YTiP2 in R-3m | rMS-RPBEl | formation energy -1.3 eV per atom
AlLuY2O in P4/mmm, external pressure of 10 GPa | PBEsol | density of states within about 0.2 eV of the Fermi level 0.492 states/eV per atom
CoPt3Si8 in Pm-3m | HSE06 | density of states within about 0.4 eV of the Fermi level 0.135 states/eV per atom
KNbO2 in R3m | PBEsol | long-wavelength refractive index (mean over directions) 2.860